Within CCSD(T)//ωB97X-D3(BJ), the gas-phase dissociative ionization e⁻ + AlH2(nBu) → AlH(nBu)⁺ + H + 2 e⁻ (remark: not checked against measurements) is found to have a thermodynamic threshold energy at 0 K of 9.58 eV.
Within r²SCAN-D4/SMD//B3LYP-D4, the aqueous cleavage of the Si-O bond of Si(OSi(OH)3)2F-OSi(OH)3 (a cluster model of SiO2) by HF with H3O⁺ (3 further explicit waters, etchant at 1 mol/L, its parts already together, associative path) (remark: this method missed its lab check; in ωB97M-V/SMD it lies below a neighboring minimum, so is no barrier from that side) is found to have a ΔG(TS2, Si–O cleavage + H transfer) vs. separated reactants at 25 °C of 44.7 kJ mol⁻¹.
Within r²SCAN+rVV10, the band of the rock of GeH3 bonded to Si (2 modes per cell) at the reacting site after the step GeH4(g) → GeH3* + H* (at an adatom and the nearest rest atom (bare Si and bare Si)) on clean Si(111)-2×2 with adatoms (1.5 nm² cell) (remark: not checked against measurements; this method's intensities are noisy on Si and Ge, and weak ones by twofold or more; the product may have lower forms) is found to have a per-cell infrared absorption intensity for light polarized normal to the surface of 0.7 km/mol.
the gas-phase reaction ScCp2Me → ScCp2 + Me was studied in PBE0-D3(BJ) (remark: not checked against measurements), where its DH_298 (bond dissociation enthalpy) equals 246.9 kJ mol⁻¹ and its reaction entropy change at 298 K, 1 bar equals 162 J/(mol K).
BO(ads) on NiAl(110) with Al/Ni termination was studied in RPBE//rev-vdW-DF2 (remark: the same calculation in rev-vdW-DF2 missed its lab check), where its reaction energy to form it from the gases BH₃, H₂O and H₂ equals -1.30 eV.
The As_Si-C_Si complex in α-quartz SiO₂ in P3₂21 (charge 0, spin 1/2, about C1 symmetry, nucleus: As with 4 O at 1.73 to 1.90 Å, part of the defect and with the most spin) was studied in hybrid DFT (HSE06) (remark: this charge is never the stable one; the isotropic part lacks core polarization; in a test radical the isotropic part was over 25% off the all-electron value), where its ⁷⁵As isotropic hyperfine coupling constant a_iso equals 3883 MHz and its ⁷⁵As anisotropic hyperfine constant b (A∥ = a + 2b) equals 87.3 MHz.
the gas-phase dissociation CHF2Cl → CHFCl + F was studied in PBE0-D3(BJ)//ωB97X-D3(BJ) (remark: not checked against measurements), where its bond dissociation energy at 0 K equals 4.90 eV.
tetragonal (P42/nmc) Hf0.75Zr0.25O2 with uncompensated vacancies on 6.25% of the O sites (stress-free, one quasi-random Hf24Zr8O60 cell) was studied in DFT (PBEsol) (remark: not checked against measurements; the tetragonal cell is distorted, and is tetragonal only on average; the cell is held, and may deform if free; the gap is narrow, which makes responses unsure), where its ε∞ (mean) equals 6.50.
The reaction O-H* + MoOF4 → O-MoOF3* + HF on W native oxide, modeled as a-WO₃ with 4.1 OH/nm² (1.46 nm² cell, gas at 10 Pa) was studied in transition-state theory on HSE06-D3(BJ)//r²SCAN+rVV10 (remark: r2SCAN+rVV10 missed its lab check on sticking probabilities; an unconfirmed saddle; one patch of a glass that a learned potential made; with estimated vibrations), where its Ea(from adsorbed state, 250 °C) in the Arrhenius rate law equals 0.44 eV, its decadic logarithm of the rate coefficient in s⁻¹ for reaction out of the adsorbed state at 250 °C equals 8.9, its log10(k_rev/s⁻¹) at 250 °C equals 12.8 and its log10 of the reactive sticking coefficient at 250 °C equals -0.3.
Within RPBE, a 4-atom Mo cluster on Co(0001) (lowest flat-lying form) is found to have a minimum intra-cluster Mo-Mo bond length of 2.39 Å, a shortest interatomic distance to Co in the surface of 2.46 Å, a Q_Bader of the cluster of 0.70 e, a net spin magnetisation of the cluster by Hirshfeld partitioning of 0.3 Bohr magnetons and a cluster–support adhesion energy, E_adh (gas-phase cluster fixed in the adsorbed geometry as reference, positive for binding) of 8.56 eV.
silver atom replacing aluminum at the Σ3 [1-10](112) symmetric tilt grain boundary in RuAl of CsCl type (one solute atom per 0.87 nm²) was studied in DFT (PBEsol) (remark: not checked against measurements; a lower, rearranged form isn't counted), where its E_seg at the most stable segregation site, relative to a substitutional site in bulk RuAl (negative if bound) equals -0.58 eV.
Within DFT (r2SCAN), a Zn atom (bonded to 5 O at 1.94 to 2.28 Å) in amorphous In-Ga-Zn oxide (In:Ga:Zn = 4:1:1) (defect-free, quenched sample 1) (remark: such values missed their lab check; a learned potential made the glass) is found to have a C_Q (e²qQ/h) of ⁶⁷Zn of -32.5 MHz and an electric field gradient asymmetry parameter of 0.45.